DFT results

Compound; Case; Theory; Remark; Desorption energy of the etching product [eV]
(100) crystal plane of beta-phase ZrF4, as a surface; reaction Zr(tfac)* + 3 F* → Zr vacancy + ZrF3(tfac)(g) (tfac = trifluoroacetylacetonate) at a top Zr atom (originally bonded to 6 F), 1.54 nm² surface cell; r2SCAN+rVV10; not checked against measurements; 4.18
fluorinated alpha-Al2O3(0001), 15.3 F/nm²; reaction Al(hfac)2* + F* → Al vacancy + AlF(hfac)2(g) at a top Al atom (originally bonded to 3 O and 3 F), 1.37 nm² surface cell; rev-vdW-DF2//r2SCAN+rVV10; not checked against measurements; 1.46
bare monoclinic HfO2(-111); reaction Hf(OiPr)4* + 4 H* (on O) → Hf vacancy holding 4 H + Hf(OiPr)4(g) at a top Hf atom (originally bonded to 6 O), 1.31 nm² cell; r2SCAN+rVV10; "not checked against measurements; crowded by its periodic images; the last uptake includes an O atom's return to its site"; 4.66
α-AlF3(01-12) with one extra AlF3 formula unit; reaction AlH3* → AlH3(g) at the added Al atom (originally bonded to 5 F), 1.92 nm² surface cell; r2SCAN+rVV10; not checked against measurements; 2.40
β-ZrF4(100) with one added ZrF4 unit; reaction ZrCl3* + F* → ZrFCl3(g) at the added Zr atom (originally bonded to 6 F), 1.54 nm² surface cell; r2SCAN+rVV10; not checked against measurements; 1.78
NiCl2 surface with (10-14) orientation; reaction Ni(OCH3)* + Cl* → Ni vacancy + NiCl(OCH3)(g) at a top Ni atom (originally bonded to 5 Cl), 1.44 nm² surface cell; rev-vdW-DF2//r2SCAN+rVV10; not checked against measurements; 2.80
fluorinated wurtzite ZnO(10-10), with 11.9 F per nm²; reaction ZnI2* → Zn vacancy + ZnI2(g) at a top Zn atom (originally bonded to 4 F and 1 O), 1.34 nm² cell; ωB97M-V//r2SCAN+rVV10; "not checked against measurements; a state may be metastable; the surface is metastable, as it has a lower form"; 2.49
amorphous GaF3; reaction Ga(CH3)2* + F* → Ga vacancy + GaF(CH3)2(g) at a top Ga atom (originally bonded to 5 F), 1.39 nm² surface cell; ωB97M-V//r2SCAN+rVV10; "not checked against measurements; a state may be metastable; one site of one small amorphous model"; 2.20